Calculated properties

Within PBEsol on r2SCAN+rVV10 geometries, a free-standing ZrO2 slab (parent phase: polar orthorhombic Pca21, orientation: (101), cation layers: 8) (P along c, 1 Cl⁻ added to the P+ surface and 1 H⁺ to the P− surface per 37 Å²) (remark: not checked against measurements; sensitive to the arrangement of H) is found to have a vacuum level at the polarization's positive face minus that at its negative face of 1.08 eV.

an unsupported w-ZnO(0001) film (P6_3mc, 7 cation layers) (clean slab) was studied in LDA on r2SCAN+rVV10 geometries (remark: not checked against measurements; unsure, as the film's gap is nearly or fully closed in r2SCAN+rVV10), where its vacuum level at the polarization's positive face minus that at its negative face equals -3.82 eV.